DFT results

Within r²SCAN-D4//ωB97X-D3(BJ), electron-impact cracking of WF2(NH2) gas to WF2⁺ + NH2 + 2e⁻ (remark: not checked against measurements; a ground state's spin is unsure) is found to have a 0 K thermochemical threshold energy of 12.27 eV. atomic S adsorbed on fluorinated monoclinic HfO2(-111), with 18.3 F per nm² (coverage 0.76 per nm²) was studied in RPBE-D3//r²SCAN+rVV10 (remark: not checked against measurements; the surface is metastable, as it has a lower form; a bond of the surface opens), where its adsorption energy, negative when adsorption is favourable equals -1.62 eV. gaseous MnOCl2 (name: dichlorooxomanganese) was studied in CCSD(T)//ωB97X-D3(BJ) (remark: not checked against measurements; a large triples correction; spin-contaminated), where its adiabatic EA equals 3.39 eV. Within HSE06, a Ta substitutional on Y in YAG (yttrium aluminum garnet) (Ia-3d, No. 230) is found to have a free-to-bound emission linewidth at 300 K (hole capture in charge state +1) of 0.69 eV. A Re substitutional on Si in α-quartz silicon dioxide (in its lowest form at each charge) was studied in DD-r²SCAN (remark: the supercell may bias an open shell's anisotropy; not checked against measurements), where its dΔE_f/dε for (001) in-plane biaxial strain (positive in tension), q = +2, ε_F = 0 at the VBM equals 41 meV/%, its lowest slope of formation energy vs. tensile strain among defect orientations, uniaxial stress along [100], charge +2, Fermi level at the valence band maximum equals 14 meV/% and its upper limit over orientations of the formation energy vs. tensile strain slope, uniaxial stress along [100], charge +2, Fermi energy at the valence band edge equals 25 meV/%. B2 YRh (Pm-3m, No. 221) (r2SCAN structure) was studied in r²SCAN, where its ρ₀λ product (constant mean free path approximation) equals 14.6 ×10⁻¹⁶ Ω m². An In atom (bonded to 4 O and 1 H; to 5 O without the defect; 1.93 Å from the defect) at an O vacancy holding two H (charge 0; as two H on metals; the missing O was bonded to 2 In and 2 Zn; nearest metals Zn at 1.9 Å, In at 2.1 Å, In at 2.2 Å, Zn at 3.0 Å and Zn at 3.3 Å) in amorphous indium zinc oxide with an atomic In:Zn ratio of 1:2 was studied in r²SCAN (remark: such values missed their lab check, which had only other elements; a learned potential made the glass), where its ¹¹⁵In NMR quadrupolar coupling parameter C_Q equals 280 MHz and its electric field gradient asymmetry parameter equals 0.53. Within a mean-field microkinetic model on r²SCAN+rVV10//rev-vdW-DF2 (worse than guessing on published processes), thermal ALD of RuSi on Ru/Si-terminated CsCl-type RuSi(110) from Ru(dmbd)(CO)3, then SiH2I2 (doses: 10 Pa for 2 s then 100 Pa for 10 s, with 5 s purges, dmbd: 2,3-dimethylbutadiene) (remark: this model missed its lab check; growth from the precursor alone may be false; the model has no sink for the precursor's carbon, so any that stays limits growth; some by-products' volatility is assumed; no growth of RuSi, with solid C favoured; that may be false, as this functional puts deposition too far uphill) is found to have a net number of Ru atoms deposited per unit area per cycle at 200 °C of 0.00 atoms/nm², a net number of Si atoms deposited per unit area per cycle at 200 °C of 0.00 atoms/nm², a net number of Ru atoms deposited per unit area per cycle at 300 °C of 0.021 atoms/nm² and a net number of Si atoms deposited per unit area per cycle at 300 °C of 0.031 atoms/nm². Within HSE06//r²SCAN+rVV10, initially bare Ge(100), with buckled dimers (p(2×2)), after adsorbing 12.5 Cl per nm² (1.28 nm² cell) (remark: a rebuilt layer, which a real surface needn't reach; r2SCAN+rVV10 missed its lab check on level shifts) is found to have an E_VBM − E_vac of the slab of -6.96 eV and a lowest unoccupied state of the slab, referenced to the vacuum level of -5.14 eV. Within ωB97X-D3(BJ), gaseous Si(CF3)F⁻ (doublet, anion of: fluoro(trifluoromethyl)silicon) is found to have a distance between Si and C of 2.003 Å, a Si–F interatomic distance (central atom to ligand) of 1.687 Å and an angle between the Si–C and Si–F bonds of 94 degrees. Within r²SCAN, the Σ9 (221)[1-10] symmetric tilt grain boundary in rock-salt MgO (remark: from thin grains and few k-points, so it can be tenths of an eV off) is found to have a computed E_gap of 3.53 eV. Within rev-vdW-DF2//r²SCAN+rVV10, Si(110), with one H on each top Si atom, after replacing 9.6 H per nm² by Br (1.25 nm² cell) (remark: a rebuilt layer, which a real surface needn't reach; r2SCAN+rVV10 missed its lab check on level shifts) is found to have a shift of the vacuum level from the unmodified surface, relative to the potential deep in the slab of 0.92 eV. Ti_Rh at the 1/2⟨110⟩ edge dislocation in metallic rhodium (Rh) (Fm-3m, No. 225) (Burgers vector 1/2⟨110⟩, line along ⟨112⟩, glide plane (111), one defect per 9.3 Å of line) was studied in PBEsol, where its shortest interatomic distance to Ti at the core equals 2.59 Å, its q_Löwdin(Ti) at the dislocation core equals 0.42 e, its distance r from the core center, most stable site equals 3.7 Å and its excess Voronoi volume of the lowest-energy site, evaluated in the undecorated dislocation core equals 4.6 %. Within transition-state theory on PBEsol with r²SCAN+rVV10's prefactor, an individual Au adatom at the Cu(111) B-step with triangular microfacets (remark: the same calculation in r2SCAN+rVV10 missed its lab check on barriers; only a scale, as the barrier is under 3 kT) is found to have a k_terrace per path for hopping (T = 25 °C) of 1.1e+11 s⁻¹, a k_terrace per path for hopping (T = 100 °C) of 1.7e+11 s⁻¹, a k_terrace per path for hopping (T = 250 °C) of 2.9e+11 s⁻¹ and a k_terrace per path for hopping (T = 400 °C) of 4e+11 s⁻¹. Within LDA, monoclinic HfO2 of space group P21/c doped with Y (6.25% of cation sites) and Gd (6.25% of cation sites), compensated by vacancies on 3.12% of O sites (stress-free, one quasi-random Hf28Y2Gd2O62 cell) is found to have a mean strain-clamped static permittivity, electronic plus ionic of 17.3, a lowest principal static dielectric constant at constant strain of 14.9, an intermediate principal clamped static permittivity ε^S of 17.7 and a largest principal static dielectric constant at fixed strain of 19.3. the Al adatom on Al-terminated θ-CuAl2(110) (top atoms shifted to the lowest form found in the cut's own cell) was studied in r²SCAN (remark: not checked against measurements), where its Vineyard prefactor for hopping along [1-11] equals 0.38 THz and its modulus of the imaginary normal-mode frequency at the saddle-point configuration, jump along [1-11] equals 2.2 THz. The reaction N (adatom) + Ge (top layer) → N (top layer) + Ge (adatom) (an adatom's exchange into the top layer) on clean Si(001)-(2×1) surface with Ge as the topmost atomic layer (2.36 nm² cell) was studied in HSE06-D3(BJ)//r²SCAN+rVV10 (remark: not checked against measurements), where its energy of the products relative to the reactants equals -0.98 eV and its reaction energy to the product at the most stable site found equals -1.01 eV. the isolated neutral Kr–Ba diatomic system (lowest electronic state found, spin-unrestricted) was studied in scalar-relativistic r²SCAN, where its net number of unpaired electrons at 0.35 Å equals 2, its net number of unpaired electrons at 0.4 Å equals 2, its net number of unpaired electrons at 0.45 Å equals 0.00, its net number of unpaired electrons at 0.5 Å equals 2, its net number of unpaired electrons at 0.6 Å equals 6 and its net number of unpaired electrons at 0.7 Å equals 0.00. Within r²SCAN+rVV10 with PBEsol's Born charges and ε∞, La/Al co-doped SrTiO3 perovskite (1 La replacing Sr and 1 Al replacing Ti per 4 f.u.) (lowest arrangement found, (001) film at +1% biaxial strain, space group P1, pseudocubic axes a ≤ b, single domain at 0 K and fixed strain) (remark: this method missed its lab check; for one orientation of the dopants; the cell is polar, so this may be a frozen ferroelectric's response; r2SCAN+rVV10 missed a lab check of how strain shifts anatase's soft mode; omits the quantum motion that keeps real SrTiO3 non-polar) is found to have an out-of-plane induced polarization at 1 MV/cm (softer sense) of 4.95 μC/cm2 and an electrostatic energy density stored at 1 MV/cm in the dielectrically softer direction along the film normal of 2.46 J/cm³. the gas-phase reaction Hf(CH3)2Cp2 + Si(OH)2(OSiH3)2 → Hf(OSi(OH)(OSiH3)2)(CH3)2Cp + CpH (second reactant: a molecular model of a geminal silanol; surface modeled: silica) was studied in ωB97M-V//ωB97X-D3(BJ) (remark: not checked against measurements), where its reaction enthalpy ΔH_r (298 K) equals -13.8 kJ/mol, its free enthalpy of reaction Δ_rG at 100 °C and 1 bar equals -17.2 kJ/mol, its free enthalpy of reaction Δ_rG at 200 °C and 1 bar equals -16.9 kJ/mol, its free enthalpy of reaction Δ_rG at 300 °C and 1 bar equals -16.2 kJ/mol and its free enthalpy of reaction Δ_rG at 400 °C and 1 bar equals -15.4 kJ/mol. Within HSE06 ΔSCF on r²SCAN geometries, the O–C complex (O_i–C_N) in β-trisilicon tetranitride (charge -1, on the N site with 3 Si at 1.73 to 1.74 Å, atom: Si with 3 N at 1.72 to 1.74 Å and 1 C at 1.84 Å, 1.8 Å from the defect) (remark: such values missed their lab check; the frozen core may make Si's shifts 10 to 20% too large) is found to have a Si 2p core-level shift relative to the perfect crystal of -1.23 eV. WF6/AlN(10-10), clean surface (coverage 1.08 per nm², intact) was studied in ωB97M-V//r²SCAN+rVV10 (remark: not checked against measurements; partly dissociated, with a bond stretched by over 18%; at best metastable, as a reacted form is lower in r2SCAN+rVV10), where its adsorption energy, negative when adsorption is favourable equals -4.04 eV. the aqueous cleavage of the Ga-O bond of Ga(OH)2(H2O)-OIn(OH)2(H2O) (a cluster model of an oxide of In, Ga, Zn or Sn, such as IGZO or ITO) by HF with H3O⁺ (3 further explicit waters, etchant at 1 mol/L, its parts already together, a path on which the metal first binds the new group) was studied in LC-ωPBE-D3(BJ)/SMD//B3LYP-D4 (remark: this method missed its lab check; the change with temperature is unreliable; the metal has fewer neighbors than in many solids, so may react far more easily than its film; the metal may hold too few waters; ωB97M-V's barriers on metals are below measured ones; forms with a further bridge, which can be much lower, were left out), where its log10 of the pseudo-first-order Eyring rate constant per bond in s⁻¹ at 80 °C and 1 mol/L preassociated etchant equals 4.8. Within ωB97M-V/SMD//B3LYP-D4, the second intermediate in the aqueous cleavage of the Si-O bond of Si(CH3)(OH)2-OSi(OH)3 (a cluster model of a low-k organosilicate) by HF with H3O⁺ (3 further explicit waters, etchant at 1 mol/L, its parts already together, associative path; at this point: adduct) is found to have a WBI of the Si–O bond to the leaving group of 0.34, an intrinsic atomic orbital (IAO) charge on the Si center of 1.85 e, an IAO partial charge of the leaving oxygen atom of -0.87 e and a Si–F Wiberg index for the newly created bond of 0.54.